First-principles data

otherwise H-covered Si(001)-2×1 with rebonded SB steps, reaction Br* + H* → HBr(g) (recombinative desorption) at two neighbouring rebonded atoms at a step's foot (Si-Br and Ge-H), 4.73 nm² cell by rev-vdW-DF2//r2SCAN+rVV10 (remark: not checked against measurements) -> reaction energy (to the separated products) 2.79 eV